crystal  symmetry  system  method  remark  result  observed
Li12As2BiP  Imm2  -3.6% uniaxial strain along [010]  HSE06  -  calculated smallest direct gap 1.937 eV  -
tetragonal zircon BiO4V  -  (001)-plane biaxial strain: +2.4%, cell clamped out of plane  AM05  -  calculated smallest direct gap 2.826 eV  -
HfNaNbO6Sr  #216  biaxially strained by +3% in the (001) plane  PBE0@PBE  -  calculated smallest direct gap 4.926 eV  -
Pt2S2Se4Sn  #156  +1.5% [0001] uniaxial strain  rSCAN  doubtful: the gap is so narrow that the bands may be crossed or inverted  calculated smallest direct gap 1.039 eV  -
F5GeK2NaO  #107  -  LDA  -  calculated smallest direct gap 3.174 eV  -
ordered CuIn0.5Al0.5SSe  #1  at a pressure of 3 GPa  HSE06  -  calculated smallest direct gap 1.929 eV; hole effective mass mh* harmonically averaged over directions 0.481 m_0  -
C9H8BrNO  #2  -  HSE06+D3(BJ)  -  calculated smallest direct gap 4.004 eV; hole effective mass mh* harmonically averaged over directions 3.104 m_0  -
NaTlIn2ICl3  Pm  -  HSE12  -  calculated smallest direct gap 3.014 eV  -
Kr  #229  at a pressure of 2 GPa  SCAN0  -  calculated smallest direct gap 9.930 eV  Kr (solid, Fm-3m) at ambient pressure: band gap 11.61 eV
alpha-Bi2O3  P21/c  +1% uniaxial strain along [100]  PBEsol  -  calculated smallest direct gap 2.350 eV  unstrained Bi2O3 (β, tetragonal, P-421c): band gap 2.58 eV
Cl4CsK2Tl  #10  biaxially strained by +1% in the (010) plane  r2SCAN  -  calculated smallest direct gap 4.578 eV  -
ordered ZnSe0.125Te0.875  #25  sheared by +3.6% between the [100] and [001] axes  TPSSh  -  calculated smallest direct gap 1.691 eV; median optical transition energy E_med 5.223 eV  -
In4Ga2P5As  P3m1  -  r2SCANh  -  calculated smallest direct gap 1.022 eV  -
MoO8V2  #35  biaxially strained by +1% in the (010) plane  GW (G0W0 from r2SCAN)  -  calculated smallest direct gap 2.534 eV  -
Cd2Pb3S5  #139  biaxially strained by -1.5% in the (100) plane  r2SCAN+rVV10  -  calculated smallest direct gap 0.796 eV  -
AcInOSe2  #129  in the AcInOS2 lattice  RS-DDH  -  calculated smallest direct gap 1.542 eV  -
monoclinic LaO4Ta  -  -  PBEsol  -  calculated smallest direct gap 3.533 eV  -
AlFeH6Na  #149  biaxially strained by -1.5% in the (0001) plane  PBEsol  -  calculated smallest direct gap 1.399 eV  -
Cs3O2PS2  #44  -  DSH  -  calculated smallest direct gap 5.648 eV  -
OSeTi  #144  in the GeSeO lattice  GLLB-SC  -  calculated smallest direct gap 2.360 eV  -
Hg3Mg3Se4Te2  #156  at a pressure of 3 GPa  r2SCAN+rVV10  doubtful: the gap is so narrow that the bands may be crossed or inverted  calculated smallest direct gap 0.021 eV  -
Cs3O2S2V  #44  -  HSE06  -  calculated smallest direct gap 3.448 eV  -
ordered Cd0.2Zn0.8S0.4Se0.6  #160  biaxially strained by -2.4% in the (0001) plane  mBJ  -  calculated smallest direct gap 2.617 eV  -
O9Pb3SnTiZr  #8  (010)-plane biaxial strain: -1.5%, cell clamped out of plane  HSE06  -  calculated smallest direct gap 4.019 eV  -